Calculated properties

r2SCAN+rVV10 predicts that OsOCl2 (space group Immm) has an electron band mass of 0.33 m0.

DFT-r2SCAN gives PrEr₃S₆ (space group No. 11) an electron band mass of 0.69 m0.

DFT-r2SCAN predicts that SrSiH₆ (space group No. 166) has an electron band mass of 0.35 m0.

r2SCAN+rVV10 predicts that Ba3CeCrS6 (space group R-3c) has an electron band mass of 2.30 m0.

r2SCAN+rVV10 gives C₂₆H₂₀N₂ (space group No. 5) an electron band mass of 5.90 m0.

r2SCAN+rVV10 gives ordered Cs₀.₇₅K₀.₂₅Br (space group No. 65) an electron band mass of 0.39 m0.

DFT-r2SCAN gives ZrAl₂B₂₈ (space group No. 1) an electron band mass of 0.98 m0.

DFT-r2SCAN predicts that Tl₂Cu₃RuF₁₂ (space group No. 12) has an electron band mass of 5.00 m0.

r2SCAN+U+rVV10 predicts that CoMoSeO₆ (space group No. 18) has an electron band mass of 2.70 m0.

DFT-r2SCAN predicts that CsBaPdO₃ (space group No. 12) has an electron band mass of 4.30 m0.

DFT-r2SCAN gives Ca5SiO4(PO4)2 (space group P212121) an electron band mass of 0.59 m0.

DFT-r2SCAN predicts that CsZn4P3 (space group P4/mmm) has an electron band mass of 0.25 m0.

r2SCAN+rVV10 gives ordered In₀.₅Al₀.₅Sb (space group No. 160) an electron band mass of 0.15 m0.

DFT-r2SCAN gives LaYO₃ (space group No. 74) an electron band mass of 0.99 m0.

DFT-r2SCAN predicts that Fr₂CuH₃ (space group No. 15) has an electron band mass of 0.60 m0.

r2SCAN+U+rVV10 predicts that RbNa2VCl6 (space group R3) has an electron band mass of 11.00 m0.

DFT-r2SCAN predicts that Tl₂Zn₃RhF₁₂ (space group No. 12) has an electron band mass of 16.00 m0.

DFT-r2SCAN gives LiAlSi (space group No. 216) an electron band mass of 0.27 m0.

DFT-r2SCAN predicts that KCo₅S₈ (space group No. 12) has an electron band mass of 2.30 m0.

DFT-r2SCAN predicts that KLiV₂O₆ (space group No. 15) has an electron band mass of 7.00 m0.

r2SCAN+rVV10 predicts that Ca3AsP (space group P21/c) has an electron band mass of 0.70 m0.

r2SCAN+U predicts that Li₄Co₃MnO₈ (space group No. 2) has an electron band mass of 2.70 m0.

r2SCAN+rVV10 predicts that LaAuS2 (space group Pnnm) has an electron band mass of 0.42 m0.

DFT-r2SCAN predicts that FrBa₂Nb₃O₁₀ (space group No. 123) has an electron band mass of 0.46 m0.

DFT-r2SCAN gives Ba₃AgSbO₆ (space group No. 167) an electron band mass of 0.41 m0.

r2SCAN+rVV10 predicts that Pt(IO₃)₄ (space group No. 2) has an electron band mass of 1.90 m0.

r2SCAN+rVV10 predicts that Hg₃SiTe₂F₆ (space group No. 12) has an electron band mass of 0.41 m0.

DFT-r2SCAN predicts that BiSc(PO₄)₂ (space group No. 164) has an electron band mass of 2.00 m0.

r2SCAN+U gives La₂CuFeO₆ (space group No. 148) an electron band mass of 1.40 m0.

r2SCAN+U predicts that Mn₂O(PO₄) (space group No. 62) has an electron band mass of 3.00 m0.

r2SCAN+U gives KCr2SnO8 (space group P1) an electron band mass of 12.00 m0.

DFT-r2SCAN predicts that BiMgF₅ (space group No. 71) has an electron band mass of 0.87 m0.